Simulation summary

Task: estimate the phonons alone in PBEsol, at 300 K result for Pt3CdIn2 in P6/mmm.
Answer: electron mean free path at 300 K 15.7 nm

Task: estimate the phonons alone in PBEsol, at 300 K result for KRu₂As₂ in #139.
Answer: electron mean free path at 300 K 9.6 nm

Q: What does phonons alone in PBEsol, at 300 K give for CaPb in #123?
A: The electron mean free path at 300 K is 9.6 nm.

Q: What does phonons alone in PBEsol, at 300 K give for YAlC in #63?
A: The electron mean free path at 300 K is 20.3 nm.